With r2SCAN on r2SCAN+rVV10 geometries, we obtain for a surface Cu atom (bonded to 2 H and 8 Cu; 0.1 Å above the adsorbate-free surface's top heavy atom) beside the adsorbed product of the step H2 → H* + H* (H2 dissociates at a bond to H) on bare Cu(100) (coverage 0.99 per nm²) (remark: the product may have lower forms) a Bader charge of Cu (ground state) of 0.14 e and a Bader charge of Cu (with the core hole, counting its charge) of 0.63 e.